Within HSE, BaZnOS in Cmcm is found to have a HSE06 hole complexity factor of 1.4, a HSE06 hole effective mass along the lightest direction of 0.40 m0, a largest eigenvalue of the HSE06 hole effective mass tensor of 2.18 m0, a HSE06 minimum direct VB1–VB2 splitting near the VBM of 0.34 eV, an assured hole Fermi surface complexity factor (HSE06) of 1.4 and an assured hole density-of-states effective mass (HSE06) of 1.02 m0.
tetragonal thallium indium diselenide in I4/mcm was studied in HSE, where its HSE06 hole complexity factor equals 1.4, its HSE06 hole effective mass along the lightest direction equals 0.37 m0, its largest eigenvalue of the HSE06 hole effective mass tensor equals 1.94 m0, its HSE06 minimum direct VB1–VB2 splitting near the VBM equals 0.90 eV, its assured hole Fermi surface complexity factor (HSE06) equals 1.4 and its assured hole density-of-states effective mass (HSE06) equals 0.63 m0.
Zn4Se3S in R3m was studied in HSE, where its HSE06 hole complexity factor equals 1.1, its HSE06 hole effective mass along the lightest direction equals 0.42 m0, its largest eigenvalue of the HSE06 hole effective mass tensor equals 3.29 m0, its HSE06 minimum direct VB1–VB2 splitting near the VBM equals 0.09 eV, its assured hole Fermi surface complexity factor (HSE06) equals 1.1 and its assured hole density-of-states effective mass (HSE06) equals 0.64 m0.
Within HSE, orthorhombic Ba4P2O in Cmce is found to have a HSE06 hole complexity factor of 1.6, a HSE06 hole effective mass along the lightest direction of 0.60 m0, a largest eigenvalue of the HSE06 hole effective mass tensor of 1.69 m0, a HSE06 minimum direct VB1–VB2 splitting near the VBM of 0.09 eV, an assured hole Fermi surface complexity factor (HSE06) of 1.1 and an assured hole density-of-states effective mass (HSE06) of 0.83 m0.
Within HSE, monoclinic Ca2CdAs2 in Cm is found to have a HSE06 hole complexity factor of 0.8, a HSE06 hole effective mass along the lightest direction of 0.25 m0, a largest eigenvalue of the HSE06 hole effective mass tensor of 0.72 m0, a HSE06 minimum direct VB1–VB2 splitting near the VBM of 0.08 eV, an assured hole Fermi surface complexity factor (HSE06) of 0.8 and an assured hole density-of-states effective mass (HSE06) of 0.36 m0.
Ca3AsCl3 in Pm-3m was studied in HSE, where its HSE06 hole complexity factor equals 1.8, its HSE06 hole effective mass along the lightest direction equals 0.55 m0, its largest eigenvalue of the HSE06 hole effective mass tensor equals 0.55 m0, its HSE06 minimum direct VB1–VB2 splitting near the VBM equals 0.00 eV, its assured hole Fermi surface complexity factor (HSE06) equals 1.8 and its assured hole density-of-states effective mass (HSE06) equals 0.81 m0.